First-principles data

Calculations on In4Al2N5As (P3m1) with PET-MAD-S 1.6 (machine-learned potential) yield a lowest zone-centre optic mode frequency (negative when imaginary) of 41.68 cm⁻¹.

With PBEsol, we obtain for cubic ScZrRhCu (F-43m) (at 6 GPa) a DOS within ~0.2 eV of EF of 0.722 states/eV per atom and a Fermi-surface average of vF of 4.047 10⁵ m/s.